First-principles data

PBEsol run on Hf2WMo3N6 (P3m1), uniaxial [0001] strain of -0.8% finished: near-Fermi-level density of states (DOS, window half-width ≈ 0.4 eV) = 0.389 states/eV per atom, E(ε) − E(0) = 1.337 meV per atom, stress along the uniaxial loading direction (positive for tension) = -5.080 GPa
vdW-DF run on MgZn2O3 (Imm2), -1% uniaxial strain along [010] finished: hole eff. mass (directional harmonic avg.) = 0.755 m_e
MACE-MPA-0 (machine-learned potential) run on Mg2SnSiN4 (Aem2) finished: bulk elastic modulus = 133 GPa
SevenNet-0 (machine-learned potential) run on L10 NiFe, uniaxial [001] strain of -0.8% finished: minimum optical phonon frequency ω_min at the Γ point (imaginary modes negative) = 175.7 cm-1